{"compound": "Pt2In3", "space_group": "P-3m1", "method": "r2SCAN meta-GGA", "real part of the dielectric constant at a wavelength of 633 nm": 6.8, "imaginary dielectric function ε2(633 nm)": 27}